Computed values

Task: estimate the rev-vdW-DF2 result for SiH3SiH2SiH2 on NbSi2(10-12) with Si termination and an Cl precoverage of 9.1 per nm² (1.53 nm² surface supercell) (remark: the surface itself rearranges; the layer rearranges into a higher form than its reference, and a lower one may exist; the layer has a lower arrangement that the search missed; the search may have missed a lower arrangement of the layer; may include a further rebuilding of the surface).
Answer: shortest adsorbate-surface Si-Si bond length 2.38 Å, maximum Si-H bond length within the adsorbate 1.50 Å and largest Si-Si bond length inside the adsorbate 2.36 Å

Q: What does rev-vdW-DF2 give for SiH3SiHSiH3 adsorbed on the Ni/Si-terminated (111) surface of NiSi precovered with 0.6 iPr-dad per nm² (1.54 nm² cell, iPr-dad: 1,4-diisopropyl-1,4-diazabutadiene)?
A: The shortest adsorbate-surface Si-Si bond length is 2.36 Å, the maximum Si-H bond length within the adsorbate is 1.51 Å and the d(Si–Si) in the adsorbate is 2.35 Å.